Computed values

(0001) face of beta-Si3N4 bearing 6.0 fluorine atoms and 6.0 NH groups per square nanometer, etch step (*N)2SiF2 + H2O(g) → (*N)SiF2(OH) + *NH (H2O breaking the Si-N back bond; once the site has reacted with 1 HF; the site also has a dative bond to *NH2), cell area 1.50 nm²
functional: r2SCAN+rVV10
remark: this method missed its lab check on barriers; a higher saddle may lie on the way; a lower path may exist
forward barrier from the adsorbed state: 1.09 eV
transition state energy ETS referenced to the free reactants: 0.66 eV

H-terminated Si0.5Ge0.5(100)-(2×1) with one H per dimer atom, etch step (*Ge)(*Si)(*SiH)GeH + HF(g) → (*Ge)(*SiH)GeHF + *SiH (HF breaking the Ge-Si back bond), Ge bound before reaction to one H (1.54 Å), two Si (2.40 and 2.46 Å) and another Ge (2.44 Å), of which the 2.40 Å bond breaks, 1.22 nm² in-plane cell
functional: HSE06-D3(BJ)//r2SCAN+rVV10 with a ωB97M-V cluster correction
remark: r2SCAN+rVV10 missed its lab check on barriers; one random arrangement of the alloy
forward barrier from the adsorbed state: 2.07 eV
transition state energy ETS referenced to the free reactants: 1.88 eV
reverse barrier height: 1.62 eV
largest energy rise from any state to a later one on the reaction profile (overall barrier): 2.07 eV

(101) surface of α-cristobalite SiO2 with 4.9 Q³ silanols per nm², reaction O-Sn(tBu)(NMe2)2* + NH3 → O-Sn(tBu)(NH2)(NMe2)* + HNMe2 (co-reactant's ligand exchange; following O-H* + Sn(tBu)(NMe2)3 → O-Sn(tBu)(NMe2)2* + HNMe2; the grafted Sn is bonded to one O of the surface), cell area 1.63 nm²
functional: r2SCAN+rVV10
remark: this method missed its lab check on barriers; a lower path may exist
forward barrier from the adsorbed state: 0.76 eV
transition state energy ETS referenced to the non-interacting reactants: 0.09 eV
back-reaction barrier from the surface-bound products: 0.55 eV

hydroxylated α-Al2O3(0001), with 15.3 bridging OH per nm², reaction O-H* + Ti(OMe)4 → O-Ti(OMe)3* + MeOH (first ligand exchange), 1.37 nm² cell
functional: RPBE//r2SCAN+rVV10
remark: r2SCAN+rVV10 missed its lab check on barriers; a higher saddle may lie on the way
forward barrier from the adsorbed state: 1.13 eV
transition state energy ETS referenced to the non-interacting reactants: 1.52 eV
back-reaction barrier from the surface-bound products: 1.03 eV
overall barrier height including desorption, max(Ej − Ei) over all states i and later states j: 1.52 eV